Computed values

According to RPBE on r²SCAN geometries, vacancy-assisted Pt migration in hexagonal Ti<sub>2</sub>AlN (titanium aluminum nitride) (P6<sub>3</sub>/mmc) (on Al's site, paired with a vacancy of Al) (remark: not checked against measurements; activation energies built on it missed their lab check) has a migration barrier (within the (001) plane) of 0.79 eV and a top of the highest hop in which the guest moves (above the lowest guest-vacancy pair) of 0.69 eV.

At the DFT (r2SCAN) level, vacancy-assisted Y migration in cubic Sc-Al compound ScAl (Pm-3m) (starting from Y on Al's site and a vacancy of Al, whose lowest pair has Y moved to Sc's site) (remark: not checked against measurements; the whole cell distorts, so it may depend on the cell's size; an upper bound; activation energies built on it missed their lab check) shows a migration barrier (in all three dimensions) of 3.18 eV and a top of the highest hop in which the guest moves (above the lowest guest-vacancy pair) of 1.93 eV.

At the optB86b-vdW on r²SCAN geometries level, interstitial Fe diffusion in tetragonal TiTaN<sub>2</sub> (titanium tantalum nitride) (I4<sub>1</sub>/amd) (an ordered alloy) (remark: not checked against measurements) shows a migration barrier (along [010]) of 0.63 eV, a migration barrier (in all three dimensions) of 0.65 eV and a solution energy at the highest saddle (against bulk Fe) of 6.18 eV.

At the RPBE on r²SCAN geometries level, interstitial Ti diffusion in trigonal V<sub>2</sub>N (vanadium nitride) (P-31m) (remark: not checked against measurements; a lower path may be missing) shows a migration barrier (in all three dimensions) of 1.49 eV, a solution energy at the highest saddle (against bulk Ti) of 6.16 eV and a migration barrier as a true interstitial, never resting on a host atom's site of 0.87 eV.

According to PBEsol on r²SCAN geometries, Ru migration by the vacancy mechanism in Ni2Al3 (P-3m1) (on Al's site, paired with a vacancy of Al) (remark: not checked against measurements; activation energies built on it missed their lab check) has a migration barrier (within the (001) plane) of 1.44 eV, a upper bound on the migration barrier (in all three dimensions) of 1.57 eV and a top of the highest hop in which the guest moves (above the lowest guest-vacancy pair) of 1.44 eV.

According to DFT (r2SCAN), diffusion of the interstitial O along the coincidence interface of tetragonal MoSi2(110) with Si-terminated 3C-SiC(111) (matched at 4:9 surface cells, rotated by 0.1°, SiC strained by -2% and -2.3%) (remark: this method missed its lab check; an idealized interface) has a migration barrier (along [-111]) of 2.03 eV, a migration barrier (in the plane, perpendicular to [-111]) of 2.03 eV, a migration barrier in the easiest direction minus the bulk's of 1.17 eV and a migration barrier in the easiest direction minus the bulk's, plus the segregation energy of -3.39 eV.

At the optB86b-vdW on r²SCAN geometries level, vacancy-assisted Rh migration in tetragonal WSi<sub>2</sub> (tungsten silicide) (I4/mmm) (on W's site, paired with a vacancy of W) (remark: not checked against measurements; an upper bound; activation energies built on it missed their lab check) shows a migration barrier (within the (001) plane) of 6.37 eV, a upper bound on the migration barrier (in all three dimensions) of 7.30 eV and a top of the highest hop in which the guest moves (above the lowest guest-vacancy pair) of 5.18 eV.

According to DFT (r2SCAN), interstitial Si diffusion in tetragonal W<sub>2</sub>N (tungsten nitride) (I4<sub>1</sub>/amd) (remark: not checked against measurements; the host's order may not be its lowest; the ideal crystal is unstable in this method; a lower, disordered structure isn't counted) has a migration barrier (within the (001) plane) of 1.74 eV, a migration barrier (in all three dimensions) of 2.41 eV and a solution energy at the highest saddle (against bulk Si) of 6.34 eV.

At the DFT (r2SCAN) level, Cr migration by the vacancy mechanism in theta-TaN (P-6m2) (path: the lowest for long-range travel within one plane, on Ta's site, paired with a vacancy of Ta) (remark: a doubtful electronic state; not checked against measurements) shows a migration barrier of 3.20 eV, a migration volume (positive if pressure raises the barrier) of 3.5 Å³, a slope of the migration barrier with tensile biaxial strain in the (001) plane of -170 meV/%, a slope of the migration barrier with tensile strain under uniaxial stress along [100] (minimum over orientations) of -116 meV/% and a slope of the migration barrier with tensile strain under uniaxial stress along [100] (maximum over orientations) of 50 meV/%.

At the DFT-PBEsol level, interstitial Ge diffusion in cubic Sc<sub>2</sub>O<sub>3</sub> (path: the lowest for long-range travel, charge 0) (remark: not checked against measurements) shows a migration barrier of 1.42 eV, a migration volume (positive if pressure raises the barrier) of 4.9 Å³, a slope of the migration barrier with tensile biaxial strain in the (001) plane (minimum over orientations) of -154 meV/%, a slope of the migration barrier with tensile biaxial strain in the (001) plane (maximum over orientations) of 77 meV/%, a slope of the migration barrier with tensile strain under uniaxial stress along [110] (minimum over orientations) of -58 meV/% and a slope of the migration barrier with tensile strain under uniaxial stress along [110] (maximum over orientations) of 82 meV/%.

At the DFT (r2SCAN) level, vacancy-assisted Cr migration in cubic CoSi<sub>2</sub> (cobalt silicide) (Fm-3m) (on Co's site, paired with a vacancy of Co) (remark: not checked against measurements; an upper bound; activation energies built on it missed their lab check) shows a migration barrier (in all three dimensions) of 2.65 eV and a top of the highest hop in which the guest moves (above the lowest guest-vacancy pair) of 2.15 eV.

At the PBEsol on r²SCAN geometries level, Ga migration by the vacancy mechanism in Ti5Si3 (P63/mcm) (on Ti's site, paired with a vacancy of Ti) (remark: not checked against measurements; an upper bound; activation energies built on it missed their lab check) shows a migration barrier (along [001]) of 2.49 eV, a upper bound on the migration barrier (in all three dimensions) of 2.83 eV and a top of the highest hop in which the guest moves (above the lowest guest-vacancy pair) of 0.90 eV.

At the PBEsol on r²SCAN geometries level, interstitial Mg diffusion in orthorhombic MoN (molybdenum nitride) (Pnma) (axes b < c < a) (remark: not checked against measurements; the perfect host can distort, which makes this less sure) shows a migration barrier (along [010]) of 2.42 eV, a migration barrier (in all three dimensions) of 2.97 eV and a solution energy at the highest saddle (against bulk Mg) of 9.70 eV.

At the RPBE on r²SCAN geometries level, vacancy-assisted W migration in cubic Ir-Al compound IrAl (Pm-3m) (on Al's site, paired with a vacancy of Al) (remark: not checked against measurements; activation energies built on it missed their lab check) shows a migration barrier (in all three dimensions) of 3.36 eV and a top of the highest hop in which the guest moves (above the lowest guest-vacancy pair) of 3.36 eV.

According to optB86b-vdW on r²SCAN geometries, vacancy-assisted Bi migration in tetragonal Ru-Al compound Ru<sub>2</sub>Al<sub>3</sub> (I4/mmm) (on Al's site, paired with a vacancy of Al) (remark: not checked against measurements; an upper bound; activation energies built on it missed their lab check) has a migration barrier (within the (001) plane) of 1.76 eV, a upper bound on the migration barrier (in all three dimensions) of 3.88 eV and a top of the highest hop in which the guest moves (above the lowest guest-vacancy pair) of 0.93 eV.

At the DFT (r2SCAN) level, vacancy-assisted Be migration in cubic Ru-Ti compound RuTi (Pm-3m) (on Ti's site, paired with a vacancy of Ti) (remark: not checked against measurements; an upper bound; activation energies built on it missed their lab check) shows a migration barrier (in all three dimensions) of 2.74 eV and a top of the highest hop in which the guest moves (above the lowest guest-vacancy pair) of 1.34 eV.

At the PBEsol on r²SCAN geometries level, Be migration by the interstitial mechanism in RhSi (Pnma) (axes b < a < c) (remark: not checked against measurements) shows a migration barrier (within the (100) plane) of 1.70 eV, a migration barrier (in all three dimensions) of 1.91 eV and a solution energy at the highest saddle (against bulk Be) of 2.07 eV.

At the DFT (r2SCAN) level, diffusion of the O self-interstitial along the (-101) twin boundary in monoclinic HfO2 (charge -2) (remark: this method missed its lab check; no finite-size charge correction; may depend on the cell's width) shows a migration barrier (along [010]) of 1.72 eV and a migration barrier in the easiest direction minus the bulk's of 0.90 eV.

According to RPBE on r²SCAN geometries, vacancy-assisted Ga migration in hexagonal ZrB<sub>2</sub> (zirconium boride) (P6/mmm) (on Zr's site, paired with a vacancy of Zr) (remark: not checked against measurements; activation energies built on it missed their lab check) has a migration barrier (within the (001) plane) of 4.53 eV, a upper bound on the migration barrier (in all three dimensions) of 8.18 eV and a top of the highest hop in which the guest moves (above the lowest guest-vacancy pair) of 4.53 eV.

At the RPBE on r²SCAN geometries level, vacancy-assisted Co migration in tetragonal Cu-Al compound CuAl<sub>2</sub> (I4/mcm) (starting from Co on Al's site and a vacancy of Al, whose lowest pair has Co moved to Cu's site) (remark: not checked against measurements; activation energies built on it missed their lab check) shows a migration barrier (in all three dimensions) of 1.14 eV and a top of the highest hop in which the guest moves (above the lowest guest-vacancy pair) of 1.14 eV.

At the DFT (r2SCAN) level, vacancy-assisted Os migration in tetragonal Nb<sub>4</sub>N<sub>3</sub> (niobium nitride) (I4/mmm) (on Nb's site, paired with a vacancy of Nb) (remark: not checked against measurements; activation energies built on it missed their lab check) shows a migration barrier (within the (001) plane) of 3.30 eV, a upper bound on the migration barrier (in all three dimensions) of 4.06 eV and a top of the highest hop in which the guest moves (above the lowest guest-vacancy pair) of 3.00 eV.

According to RPBE, V<sub>Co</sub>-mediated Re<sub>Co</sub> diffusion in hcp Co (P6<sub>3</sub>/mmc) (path: the lowest for long-range travel) has a migration barrier of 0.83 eV.

According to RPBE on r²SCAN geometries, Os migration by the vacancy mechanism in Ta (Im-3m) (on Ta's site, paired with a vacancy of Ta) (remark: not checked against measurements) has a migration barrier (in all three dimensions) of 2.07 eV, a top of the highest hop in which the guest moves (above the lowest guest-vacancy pair) of 2.07 eV and a solute-vacancy binding energy (positive if they attract) of 0.28 eV.

At the DFT (r2SCAN) level, vacancy-assisted Fe migration in cubic HfN (hafnium nitride) (Fm-3m) (on N's site, paired with a vacancy of N) (remark: not checked against measurements; activation energies built on it missed their lab check) shows a migration barrier (in all three dimensions) of 2.73 eV and a top of the highest hop in which the guest moves (above the lowest guest-vacancy pair) of 2.58 eV.